Simulation summary

HSE06 gives ordered Hf₀.₅ZrTi₀.₅SO₃ in C2 a mean distance from O to its 3 nearest neighbours of 2.157 Å and a mean distance from S to its 3 nearest neighbours of 2.491 Å.